Formula  Symmetry  Theory  Width of the hyperbolic region [eV]  Average interband contribution to Im(ε) in the 800–2500 nm range
tetragonal Ba2Zn3In5  P-4m2, no. 115  r²SCAN  0.00  28
monoclinic Ca2Rh2In3Sn  Cm, no. 8  r²SCAN  0.00  27
trigonal Ca3Au2Bi  P-3m1, no. 164  r²SCAN  0.00  29
orthorhombic K3Pd2H4  Cmcm, no. 63  r²SCAN  1.02  0.48
Y3Pt4Al4  Immm  r²SCAN  0.00  42
Mg2HfIn4  Cmmm  r²SCAN  0.00  46
monoclinic Ca3Au8Si3  C2/m, no. 12  r²SCAN  0.00  39
tetragonal TiTa2Rh  P4mm, no. 99  r²SCAN  0.00  54